Calculated properties

crystal  case  method  remark  first-moment (centroid) shift ΔE of the O K-edge absorption versus the same atom in the defect-free host, mean for 16 sites [eV]  shift of the intensity-weighted mean energy of the oxygen K-edge absorption from the same atom's defect-free value, minimum over 16 sites [eV]  O K-edge XANES centroid shift vs. the same atom without the defect (max of 16 sites) [eV]  1σ width of the distribution of O K-edge absorption centroid shifts over 16 sites [eV]
a-InGaZnO₄ (low density, 5.24 g/cc)  O atom (of those within 4 Å) whose 1s level changes most at an O vacancy (charge +2)  LAK with a full core hole on r2SCAN geometries  such values missed their lab check; a learned potential made the glass; most sites include a lasting rearrangement of the glass  -0.17  -0.54  0.14  0.20